Calculated properties

r2SCAN+rVV10 shifted to the HSE06 gap run on KPaS₄Y (space group Imma, orthorhombic) finished: real part of the refractive index for E ∥ a at 589 nm = 2.09, index of refraction along b at a wavelength of 589 nm = 2.29, index of refraction for c-polarized light (589 nm) = 2.28
r2SCAN shifted to the HSE06 gap run on AlMnS₇Sm₃ (space group P6₃, hexagonal) finished: n_⊥c (λ = 589 nm) = 2.60, index of refraction for c-polarized light (589 nm) = 2.65
r2SCAN+rVV10 shifted to the HSE06 gap run on Br₂GeTbY (space group P3m1, trigonal) finished: n_⊥c (λ = 589 nm) = 2.22, index of refraction for c-polarized light (589 nm) = 3.16
r2SCAN+rVV10 shifted to the HSE06 gap run on silver bismuth selenide (space group R3̄m, rhombohedral) finished: n_⊥c (λ = 589 nm) = 3.93, index of refraction for c-polarized light (589 nm) = 3.55
r2SCAN shifted to the HSE06 gap run on weberite-type La₃O₇Ta (space group Cmcm, orthorhombic) finished: real part of the refractive index for E ∥ a at 589 nm = 2.08, index of refraction along b at a wavelength of 589 nm = 2.08, index of refraction for c-polarized light (589 nm) = 2.05
r2SCAN+rVV10 shifted to the HSE06 gap run on AuInS₂ (space group Ibam, orthorhombic) finished: real part of the refractive index for E ∥ a at 589 nm = 2.81, index of refraction along b at a wavelength of 589 nm = 2.60, index of refraction for c-polarized light (589 nm) = 2.77
r2SCAN+rVV10 shifted to the HSE06 gap run on germanium difluoride (space group C2/c, monoclinic) finished: index of refraction along b at a wavelength of 589 nm = 1.72, real part of the refractive index for E ∥ a at 589 nm = 1.73, RI (λ = 589 nm, ⊥ ab plane) = 1.84
r2SCAN+rVV10 shifted to the HSE06 gap run on C₁₀H₁₆BrN₂S₄Sb (space group P1̄, triclinic) finished: 589 nm refractive index along an indicatrix axis inclined at 38° to a = 1.95, index of refraction at 589 nm for light polarized 16° from the c-axis = 2.06, refractive index at 589 nm in a direction 31° from the b axis = 2.17
r2SCAN+rVV10 shifted to the HSE06 gap run on SnHSe2 (space group Pm) finished: index of refraction along b at a wavelength of 589 nm = 2.66, index of refraction at 589 nm for light polarized 15° from the c-axis = 2.69, 589 nm refractive index along an indicatrix axis inclined at 13° to a = 3.02
r2SCAN+rVV10 shifted to the HSE06 gap run on PdBr3 (space group C2/c) finished: index of refraction at 589 nm for light polarized 23° from the c-axis = 2.90, index of refraction along b at a wavelength of 589 nm = 3.52, 589 nm refractive index along an indicatrix axis inclined at 34° to a = 3.75
r2SCAN shifted to the HSE06 gap run on GeK₂Li₂O₄ (space group P1̄, triclinic) finished: principal refractive index at 589 nm approximately along b* = 1.62, 589 nm refractive index along an indicatrix axis inclined at 4° to a = 1.64, index of refraction at 589 nm for light polarized 16° from the c-axis = 1.66
r2SCAN shifted to the HSE06 gap + spin-orbit coupling run on Cs₂F₄OPo (space group Cmcm, orthorhombic) finished: real part of the refractive index for E ∥ a at 589 nm = 1.63, index of refraction along b at a wavelength of 589 nm = 1.66, index of refraction for c-polarized light (589 nm) = 1.62
r2SCAN shifted to the HSE06 gap run on LiP₇ (space group I4₁/acd, tetragonal) finished: n_⊥c (λ = 589 nm) = 3.08, index of refraction for c-polarized light (589 nm) = 3.54
r2SCAN+rVV10 shifted to the HSE06 gap run on Ba2Cd2O2TeSe (space group P3m1) finished: n_⊥c (λ = 589 nm) = 2.50, index of refraction for c-polarized light (589 nm) = 2.30
r2SCAN shifted to the HSE06 gap run on Al₄CuInS₈ (space group R3m, rhombohedral) finished: n_⊥c (λ = 589 nm) = 2.61, index of refraction for c-polarized light (589 nm) = 2.62
r2SCAN+rVV10 shifted to the HSE06 gap run on HgKS₃Sb (space group C2/c, monoclinic) finished: index of refraction along b at a wavelength of 589 nm = 2.59, index of refraction at 589 nm for light polarized 26° from the c-axis = 2.72, 589 nm refractive index along an indicatrix axis inclined at 11° to a = 2.73
r2SCAN shifted to the HSE06 gap run on F₆K₂NaPb (space group P2₁/c, monoclinic) finished: principal refractive index at 589 nm (axis nearly normal to the ab plane) = 1.37, index of refraction along b at a wavelength of 589 nm = 1.47, 589 nm refractive index along an indicatrix axis inclined at 5° to a = 1.48
r2SCAN shifted to the HSE06 gap run on Ba2HfZrN4 (space group P4mm) finished: n_⊥c (λ = 589 nm) = 2.76, index of refraction for c-polarized light (589 nm) = 2.78
r2SCAN shifted to the HSE06 gap run on BiCuNpO₆ (space group P3̄1c, trigonal) finished: n_⊥c (λ = 589 nm) = 3.19, index of refraction for c-polarized light (589 nm) = 4.45
r2SCAN shifted to the HSE06 gap run on AuCuNa₄P₂ (space group C2/m, monoclinic) finished: index of refraction for c-polarized light (589 nm) = 1.57, index of refraction along b at a wavelength of 589 nm = 2.76, real part of the refractive index for E ∥ a at 589 nm = 3.59
r2SCAN+rVV10 shifted to the HSE06 gap run on NbBr2Cl2 (space group Immm) finished: real part of the refractive index for E ∥ a at 589 nm = 2.75, index of refraction along b at a wavelength of 589 nm = 2.53, index of refraction for c-polarized light (589 nm) = 2.27
r2SCAN shifted to the HSE06 gap run on CaTmCuSe3 (space group Cmcm) finished: real part of the refractive index for E ∥ a at 589 nm = 2.86, index of refraction along b at a wavelength of 589 nm = 2.79, index of refraction for c-polarized light (589 nm) = 2.83
r2SCAN shifted to the HSE06 gap run on Ag₂F₈IrPd (space group P1̄, triclinic) finished: index of refraction at 589 nm for light polarized 41° from the c-axis = 1.91, index of refraction at 589 nm for light polarized 49° from the c-axis = 2.16, refractive index at 589 nm in a direction 32° from the b axis = 2.27
r2SCAN+rVV10 shifted to the HSE06 gap run on AcK₃Np₂Te₆ (space group C2/m, monoclinic) finished: principal refractive index at 589 nm (axis nearly normal to the ab plane) = 2.45, 589 nm refractive index along an indicatrix axis inclined at 5° to a = 2.81, index of refraction along b at a wavelength of 589 nm = 3.21
r2SCAN+rVV10 shifted to the HSE06 gap run on Al2Se2S (space group I41md) finished: n_⊥c (λ = 589 nm) = 2.23, index of refraction for c-polarized light (589 nm) = 2.24
r2SCAN shifted to the HSE06 gap run on BeMgSe₂ (space group I4̄2d, tetragonal) finished: n_⊥c (λ = 589 nm) = 2.31, index of refraction for c-polarized light (589 nm) = 2.30
r2SCAN+rVV10 shifted to the HSE06 gap run on RbS₃V (space group Cmc2₁, orthorhombic) finished: real part of the refractive index for E ∥ a at 589 nm = 3.18, index of refraction along b at a wavelength of 589 nm = 3.52, index of refraction for c-polarized light (589 nm) = 5.02
r2SCAN shifted to the HSE06 gap run on Cu₃S₃Y (space group R3̄, rhombohedral) finished: n_⊥c (λ = 589 nm) = 3.05, index of refraction for c-polarized light (589 nm) = 3.28
r2SCAN shifted to the HSE06 gap run on La4Zr3O12 (space group P-1) finished: refractive index at 589 nm in a direction 48° from the b axis = 2.04, index of refraction at 589 nm for light polarized 35° from the c-axis = 2.07, refractive index at 589 nm in a direction 44° from the b axis = 2.09
r2SCAN+rVV10 shifted to the HSE06 gap run on BaF₁₂Ir₂ (space group P1̄, triclinic) finished: principal refractive index at 589 nm (axis nearly normal to the ab plane) = 1.82, 589 nm refractive index along an indicatrix axis inclined at 11° to a = 2.45, index of refraction along b at a wavelength of 589 nm = 2.91
r2SCAN+rVV10 shifted to the HSE06 gap run on C₆H₈Cl₂N₄ (space group C2/c, monoclinic) finished: principal refractive index at 589 nm (axis nearly normal to the ab plane) = 1.55, 589 nm refractive index along an indicatrix axis inclined at 4° to a = 1.82, index of refraction along b at a wavelength of 589 nm = 1.93
r2SCAN+U shifted to the HSE06 gap run on Ba₃MnO₉Pu₂ (space group P3̄m1, trigonal) finished: n_⊥c (λ = 589 nm) = 2.99, index of refraction for c-polarized light (589 nm) = 3.08